Calculated properties

formula; space group; system; method; mean transverse strain [%]
Mg2LaHgP3; P63/mmc; -1.2% uniaxial strain along [11-20]; DFT (PBEsol); 0.385
VS2; R3m; -3.6% uniaxial strain along [1-100]; r²SCAN+D3(BJ); 0.846
FePdPt₂; P4/mmm; under uniaxial strain of +0.75% in the [110] direction; r2SCAN meta-GGA; -0.243
Hf₂SnSSe₅; P3m1; under uniaxial strain of +1.6% in the [112̄0] direction; r²SCAN+D3(BJ); -0.337
Li4AgCl5; R3m; -2% uniaxial strain along [1-100]; r2SCAN meta-GGA; 0.728
MgSc₂Pd₃; P4/mmm; under uniaxial strain of +2.4% in the [110] direction; r2SCAN meta-GGA; -0.752
ilmenite-type MgGeO3; R-3; +1% uniaxial strain along [0001]; r2SCAN meta-GGA; -0.164
ordered AlP₀.₂₅As₀.₅Sb₀.₂₅; P4̄2m; under uniaxial strain of +1.2% in the [110] direction; r2SCAN meta-GGA; -0.295
Ba₂TaSnO₆; P4/mmm; under uniaxial strain of -0.75% in the [110] direction; r2SCAN meta-GGA; 0.216
Cr2InB2; Cmmm; +4.5% uniaxial strain along [010]; r2SCAN meta-GGA; -0.939
VMnGa; I4mm; +0.75% uniaxial strain along [001]; r2SCAN meta-GGA; -0.222
ordered ScTe₀.₅Se₀.₅; P6̄m2; under uniaxial strain of +1.5% in the [0001] direction; r2SCAN meta-GGA; -0.625